First-principles data

With r2SCAN+U, we obtain for Sr2FeZrO6 (Fm-3m) an average Sr Bader charge of 1.64 e, an average Fe Bader charge of 2.00 e, an average Zr Bader charge of 2.58 e and an average O Bader charge of -1.31 e.
With r²SCAN, we obtain for Au10CaBa (Pmmm) a Ba 5d contribution to N(EF) in states per eV per Ba atom of 0.51, a Ca 3d contribution to N(EF) in states per eV per Ca atom of 0.29 and an Au 5d contribution to N(EF) in states per eV per Au atom of 0.092.
With r²SCAN, we obtain for Ca3Au (Pnma) an elastic tensor component C11 of 50.4 GPa, an elastic tensor component C12 of 23.9 GPa, an elastic tensor component C13 of 24.1 GPa, an elastic tensor component C22 of 33.4 GPa, an elastic tensor component C23 of 15.1 GPa and an elastic tensor component C33 of 44.4 GPa.
With r²SCAN, we obtain for RhHfGe (P-62m) a shear modulus μ of 81.9 GPa, an E of 215 GPa, a Poisson's ratio σ of 0.31, a ρ of 12 g cm⁻³, a bulk modulus B of 192 GPa and an elastic anisotropy index Aᵁ of 0.14.
With r²SCAN, we obtain for PdRhCa2N (P4/mmm) a density of states at the Fermi level of 0.41 per eV per atom.
Calculations on CrSn(PO4)2 (P21/m) with r2SCAN+U yield an effective mass of electrons of 0.64 m_0.
Calculations on AgGa2 (P-3m1) with r²SCAN yield a real part of the relative permittivity at 633 nm of -21 and an imaginary dielectric function ε2(633 nm) of 24.
Calculations on In9Ag11 (P2/m) with r²SCAN yield a 4d orbital population per Ag atom (occupied states) of 9.8, a DOS-weighted average of E − EF over occupied Ag 4d states of -5.35 eV, a 5s orbital population per In atom (occupied states) of 1.3, a DOS-weighted average of E − EF over occupied In 5s states of -5.61 eV, a 5p orbital population per In atom (occupied states) of 2.2 and a DOS-weighted average of E − EF over occupied In 5p states of -3.24 eV.